First-principles data

According to MACE-MPA-0 (machine-learned potential), TaNbP2 (space group Cm) has a polycrystalline shear modulus in the Voigt-Reuss-Hill approximation of 122.3 GPa, a Young's modulus E in the Hill approximation of 308.0 GPa and a ν (Hill average) of 0.260. At the MACE-MPA-0 (machine-learned potential) level, GaAl4P4As (space group Cm) shows a formation enthalpy of -0.57 eV/atom. According to r2SCAN, Ti₃CN₂(100) (space group C2/m) (9.0 Å film) has a WF of 3.55 eV. According to PET-OMAD-S (machine-learned potential), the (110) surface of Sn2S3Te (space group Imm2) (5.4 Å film) has a γ_surf of 0.28 J m⁻². At the PBEsol level, a neutral Cu vacancy (site 4 of 4) in InCu7O4 (space group C2/m) (24-atom cell) shows a computed max. energy gap near E_F of 0.303 eV and a computed energy gap between occupied and unoccupied states of 0.000 eV. In experiments on GeSb2Te4 (stable, layered, R-3m), the density is 6.467 g/cm³ (calculated from lattice parameters). At the rev-vdW-DF2 level, GeSb₂Te₄ (space group R3m) shows an a-axis lattice constant of 4.288 Å, a lattice constant c of 41.13 Å, a ρ_calc of 6.288 g/cm³, an avg. NN distance r_NN of 2.994 Å and a mean interlayer d-spacing of 13.71 Å. According to MACE-MPA-0 (machine-learned potential), InGa₅P₆ (space group Cm) has a min. optical phonon freq. at Γ (imag. as negative) of 74.63 1/cm. According to PBE, Al₂CTe(112̄0) (space group R3m) (7.3 Å film) has a computed E_g (direct) of 0.903 eV. According to PBE, HfSnS₄ (space group I4̄m2) has an atomic volume of 26.1 A^3/atom. Experiment gives bulk MgSiO3 (enstatite, Pbca) a band gap of 8.8 eV (300 K, normal-incidence specular reflectance). At the PBEsol level, the (100) surface of MgSiO3 (space group C2/m) (6.2 Å film) shows a computed energy gap of 4.89 eV. At the LDA level, In₃Ga₃Al₂Sb₈ (space group Cm) shows an E_mix (ref. Ga₃AlSb₄ and In₃AlSb₄, both Amm2) of 9.115 meV/atom. According to PBE+D3(BJ), CdI2-type TiTe₂ has an average DOS within approximately ±0.4 eV of the Fermi level of 0.495 states/eV per atom.